Calculated properties

crystal  symmetry  method  result
Ba2Ni5Si4  C2/m  r2SCAN  electrical resistivity at 300 K 70 μΩ cm
CaZrSb  P4/nmm  r2SCAN  formation enthalpy -0.9 eV/atom